DFT results

interstitial O in amorphous In-Zn oxide (In:Zn = 1:3), at a site where it rests at charge 0 as a peroxide ion, with O bonded to Zn at 1.95 Å, In at 2.21 Å, and O bonded to Zn at 1.95 Å, Zn at 2.06 Å; HSE06 (relaxed in HSE06) (remark: a learned potential made the glass; not checked against measurements, and a related check on crystals missed; the RPA puts such levels lower in energy; one site in one model; includes a lasting rearrangement of the glass); (2-/0) CTL below the CBM: 0.34 eV
TiSi₂ (Fddd, #70), zinc diffusing by the vacancy mechanism, on Si's site, paired with a vacancy of Si, axes a < b < c; PBEsol on r2SCAN geometries (remark: not checked against measurements); solute–vacancy binding energy (positive = attractive): 0.19 eV
H₂O at the mono-F-terminated Si(111) surface, one F per topmost Si, coverage 0.87 per nm², intact; r2SCAN+rVV10 (remark: an idealized termination); Bader charge on the adsorbate (net, positive for electron loss): 0.02 e; vacuum energy level shift on adsorption: -0.62 eV
α-cristobalite SiO₂(101) surface with 4.9 single silanol groups per nm², C atom (in C8H22HfN3; bonded to 2 H, N and C; one of 4 alike) of the adsorbed product of the step O-Hf(NEt2)3* + NH3 → O-Hf(NH2)(NEt2)2* + HNEt2 (earlier: Hf(NEt2)4 binds at O-H and loses NEt2 as HNEt2), coverage 0.61 per nm²; PBEsol ΔSCF on r2SCAN+rVV10 geometries (remark: not checked against measurements; the product may have lower forms); core-level C 1s binding-energy shift (relative to C bonded to 2 H, N and C in gaseous Hf(NEt2)4): 0.15 eV
amorphous In-Ga-Zn oxide (In:Ga:Zn = 5:1:3), O atom (bonded to 2 In and 2 Zn; 2.83 Å from the defect) at an O vacancy holding two H (charge +2; as one H on metal and a hydroxyl; the missing O was bonded to 3 In and 1 Zn; nearest metals In at 2.1 Å, In at 2.1 Å, In at 2.6 Å, Zn at 2.7 Å and In at 3.6 Å); r²SCAN (remark: not checked against measurements; a learned potential made the glass; includes a lasting rearrangement of the glass; without the cell's charged background, about 0.2 eV higher per unit of positive charge; with the core hole its sign may differ); initial-state chemical shift of the O 1s binding energy from its mean in the defect-free film: 0.37 eV; initial-state oxygen 1s core-electron binding energy minus that of the same atom without the defect: 0.15 eV
the aqueous equilibrium [TiF2(H2O)4]²⁺ + F⁻ ⇌ [TiF3(H2O)3]⁺ + H2O; DLPNO-CCSD(T)/CBS//B3LYP-D4 plus ωB97M-V/SMD solvation with no outer waters (remark: the same calculation in ωB97M-V/SMD missed its lab check; the method's mean absolute error on like measurements is 9.5 log units); log10 of the stability constant at 25 °C: 32.8
dissociation of adsorbed CH₃O into CH₃* and O* on Si-terminated t-WSi₂(112) (tetragonal); r2SCAN+rVV10//rev-vdW-DF2 (remark: not checked against measurements; the surface itself rearranges); ΔrE for separately adsorbed species: -1.18 eV
the gas-phase dissociative ionization e⁻ + SiF2Cl2 → SiFCl2⁺ + F + 2 e⁻; CCSD(T)//ωB97X-D3(BJ) (remark: not checked against measurements); thermodynamic energy threshold E_thr at 0 K: 14.95 eV
Ru(0001) (clean surface), surface Ru atom (bonded to 9 Ru, and to C and Si of the adsorbate; 0.2 Å above the adsorbate-free surface's top heavy atom) beside reacted SiMe3F (split into C2H6FSi (on Ru) and CH3 (on Ru)), coverage 0.99 per nm²; r2SCAN+rVV10 (remark: other products may be lower); minimum bond distance r_min(Ru–Ru): 2.67 angstrom; largest bond length d(Ru–Ru): 2.78 angstrom; Ru–C bond length to the adsorbate: 2.17 angstrom; Ru–Si bond length to the adsorbate: 2.43 angstrom
gas-phase dissociative ionization e⁻ + iPr-fmd → (CH3)2CHNCHNC(CH3)2 + H⁺ + 2 e⁻, parent molecule: the neutral radical of the N,N'-diisopropylformamidinato ligand; B2GP-PLYP-D3(BJ)//ωB97X-D3(BJ) (remark: not checked against measurements); thermodynamic energy threshold E_thr at 0 K: 14.85 eV
ordered Hf₀.₅Zr₀.₅O₂ (Pc, #7), gallium substitutional on hafnium, net spin 1 μB at charge -2 and 0 μB at charge -3; r²SCAN (remark: one charge is never the lowest (negative U); the same atoms are lower as another defect; the host also self-traps holes; from an extrapolated curve; such barriers missed their lab check, and real ones can be far lower); activation barrier for capture of a hole at charge -3, Marcus model: 2.23 eV
AlMe3 adsorbed on bare Cu(111), coverage 1.14 per nm², intact; rev-vdW-DF2 (remark: the same calculation in r2SCAN+rVV10 missed its lab check); binding energy relative to ½ Al2Me6(g) (negative = more stable than the free dimer): -0.34 eV
GaN, interstitial titanium atom, net spin 0 μB at charge +4 and 1 μB at charge +3; HISS + one-dimensional multiphonon theory with HSE06 coupling (remark: an unsure charge correction; the repulsion is overstated; such values missed their lab check badly, and real capture can be far faster); direct non-radiative multiphonon capture cross-section for holes at 300 K, defect initially in charge state +3: 3e-22 cm²
bare W(110) slab, reaction Mo(MeCp)(CO)2(NO) → O* + C8H7MoNO2* (Mo(MeCp)(CO)2(NO) = dicarbonyl(methylcyclopentadienyl)(nitrosyl)molybdenum) at a full inhibitor layer of bis(dimethylamino)dimethylsilane (bound by SiMe2(NMe2)2 → SiC4H12N* + C2H6N*; 1.3 per nm²), 1.48 nm² cell; r2SCAN+rVV10 (remark: an unconfirmed saddle; the inhibitors move aside, over an unknown barrier); Bader charge of the reacting N atom at the transition state: -0.91 e; Bader charge of the reacting O atom at the transition state: -0.87 e
gas-phase dissociative electron attachment e⁻ + Al(OEt) → Al⁻ + OEt; r2SCAN-D4//ωB97X-D3(BJ) (remark: not checked against measurements; a structure keeps a stray imaginary mode); thermodynamic energy threshold E_thr at 0 K: 4.19 eV
Re₂Al (I4/mmm, #139), aluminum monovacancy; r2SCAN + dilute-defect thermodynamics (remark: not checked against measurements); effective E_f of the defect in stoichiometric material at low T: 2.83 eV
amorphous In-Ga-Zn-O (In:Ga:Zn = 2:1:1), 18 Zn atoms, defect-free, quenched sample 1; HSE06 on r2SCAN geometries (remark: such values missed their lab check; a learned potential made the glass); avg. ⁶⁷Zn QCC magnitude (C_Q, all sites): 21.1 MHz; magnitude of the ⁶⁷Zn quadrupole coupling constant C_Q averaged over the 13 atoms with 4 O nearest neighbors: 20.9 MHz; magnitude of the ⁶⁷Zn quadrupole coupling constant C_Q averaged over the 4 atoms with 5 O nearest neighbors: 12.7 MHz
monoclinic HfO2 (P21/c), Te on O's site, on the O site with 3 Hf neighbours at a mean 2.08 Å, net spin 0 μB at charge +2 and 1 μB at charge +1; r²SCAN (remark: it has rearranged away from the named sites; one charge is never the lowest (negative U); such barriers missed their lab check, and real ones can be far lower); Marcus activation energy for electron capture by the defect in charge state +2: 0.09 eV
Sr₂Pt₂Cd (Immm, #71), r2SCAN structure, axes a < b < c; PBEsol + Boltzmann transport with a constant mean free path (remark: the same calculation in r2SCAN missed its lab check); apparent charge-carrier density from the modulus of the mean Hall constant at 295 K: 11.4 ×10²² cm⁻³; μ_Hall/ℓ (T = 295 K, MFP ℓ in nm): 0.339 cm² V⁻¹ s⁻¹
interstitial O in amorphous InGaZnO4 of low density (5.24 g/cm³), at a site where it rests at charge 0 as a peroxide ion, with O bonded to In at 2.15 Å, In at 2.43 Å, and O bonded to In at 2.15 Å, In at 2.23 Å, Fermi level at the conduction band minimum, against ½O2; r²SCAN (remark: a learned potential made the glass; not checked against measurements, and a related check on crystals missed; a single hole may be bound too weakly; one site in one model; includes a lasting rearrangement of the glass); E_f (q = -1): -0.12 eV
Cl-adsorbed Ni(111) (θ = 9.6 Cl/nm², initially adsorbate-free surface), reaction Cl(g) → Cl(surface), 0.62 nm² cell; r2SCAN+rVV10 (remark: this method missed its lab check); mean energy of reaction for building up this coverage from zero: -3.34 eV
PdCu₄ (P4₂/m, #84), r2SCAN structure; r2SCAN + Boltzmann transport with a constant mean free path (remark: not checked against measurements); transverse ordinary magnetoresistance Δρ/ρ0 (three-axis mean, B × mean free path = 100 T·nm): 7.3 %; transverse ordinary magnetoresistance Δρ/ρ0 (three-axis mean, B × mean free path = 1000 T·nm): 110 %; longitudinal Lorentz-force magnetoresistance Δρ/ρ0 (three-axis mean, B × mean free path = 100 T nm): 4.1 %; longitudinal Lorentz-force magnetoresistance Δρ/ρ0 (three-axis mean, B × mean free path = 1000 T nm): 49 %
gas-phase reaction Mo(acac)3 → Mo(CH3C(O)CHC(CH2)O)(acac)2 + H, acac: acetylacetonate; a collision-limit estimate on r2SCAN-D4//PBE0-D3(BJ) with Lindemann falloff (remark: not checked against measurements); upper bound on the rate constant as log10(k/s⁻¹), 300 °C, 100 Pa N₂: -13.2
Sr₂HfO₄ (Ruddlesden-Popper), (001) film at +2% biaxial strain, space group P42/ncm; r2SCAN+rVV10 (remark: not checked against measurements); effective coordination number of Hf: 6; maximum Hf displacement from the ideal position: 0.00 angstrom; maximum O displacement from the ideal position: 0.43 angstrom
t-HfO₂:Ca (P42/nmc) with 6.25% Ca on the cation sublattice and 3.12% charge-compensating V_O on the O sublattice, stress-free, one quasi-random Hf30Ca2O62 cell; DFT-LDA (remark: the same calculation in r2SCAN+rVV10 missed its lab check; the tetragonal cell is distorted, and is tetragonal only on average); mean static dielectric constant at fixed strain: 27.9; lowest principal low-frequency permittivity at constant strain, electronic plus ionic: 24.6; middle eigenvalue of the static dielectric tensor at fixed strain: 26.8; largest eigenvalue of the static dielectric tensor at fixed strain: 32.4
TiN (Fm3̄m, #225), free-standing (111) slab, 0.37 nm thick,, 3 atomic layers, both faces Ti-terminated, 300 K, current along [1-21]; r²SCAN (remark: not checked against measurements; magnetic here, unlike the bulk, perhaps spuriously); ballistic-limit G/W (chemical potential shift Δμ = -0.2 eV): 3.16 G₀/nm; ballistic-limit G/W (chemical potential shift Δμ = -0.1 eV): 5.22 G₀/nm; ballistic-limit G/W (chemical potential shift Δμ = +0.1 eV): 5.14 G₀/nm; ballistic-limit G/W (chemical potential shift Δμ = +0.2 eV): 5.74 G₀/nm
the gas-phase dissociative ionization e⁻ + ZrCl4(PMe3) → ZrCl4 + PMe3⁺ + 2 e⁻; PBE0-D3(BJ)//ωB97X-D3(BJ) (remark: not checked against measurements); thermodynamic energy threshold E_thr at 0 K: 8.68 eV
Rh(111)/wz-AlN(0001)/Rh(111) heterostructure under short-circuit conditions, 8 cation planes thick, fcc Rh strained to fit the film, abrupt single-domain model; r2SCAN+rVV10 (remark: the same calculation in HSE06 missed its lab check); electron injection barrier at the electrode from which the polarization points away: 3.40 eV; electron barrier Φe at the interface with positive bound polarization charge: 3.32 eV; p-type SBH (polarization away from the interface): 1.53 eV; hole injection barrier at the electrode to which the polarization points: 1.61 eV
gas-phase reaction Ni(MeCp)2 → Ni(MeCp) + MeCp; ωB97M-V//PBE0-D3(BJ) (remark: not checked against measurements; unsure, as CCSD(T) disagrees); bond dissociation energy at 298 K (as an enthalpy): 333.0 kJ mol⁻¹; ΔG (298 K, 1 bar): 276 kJ mol⁻¹; ΔG (500 K, 1 bar): 235 kJ mol⁻¹; ΔG (700 K, 1 bar): 195 kJ mol⁻¹
Ni₂Al₃ (P3̄m1, #164), carbon hopping between interstitial positions, in the slowest direction, along [001]; RPBE + harmonic transition-state theory on rescaled r2SCAN geometries and vibrations (remark: not checked against measurements); log10 of the diffusion coefficient in m²/s at 100 °C: -17.1; log10 of the diffusion coefficient in m²/s at 400 °C: -12.2; log10 of the diffusion coefficient in m²/s at 800 °C: -9.9; diffusion activation energy Q (from the slope of the Arrhenius plot at 400 °C): 0.82 eV; log₁₀[D₀/(m² s⁻¹)] at 400 °C: -6.0
[VCl(H₂O)₅]²⁺ complex in water, octahedral, triplet; B3LYP-D4/C-PCM with 12 explicit outer waters; mean distance from vanadium to the coordinated chlorine atoms: 2.383 angstrom; mean bond length ⟨V–Ow⟩: 2.029 angstrom; hydrogen-bond number NHB (donor: solute, acceptor: outer waters): 9; count of accepted hydrogen bonds from outer-sphere water: 2
protonolysis reaction RhCl(CO)₂(g) + HCOOH(g) → Rh(HCOO)(CO)₂(g) + HCl(g); PW6B95-D3(BJ)//ωB97X-D3(BJ) (remark: the same calculation in ωB97M-V missed its lab check on transition metals' reaction enthalpies); ΔH_rxn at 298 K: -29.4 kJ mol⁻¹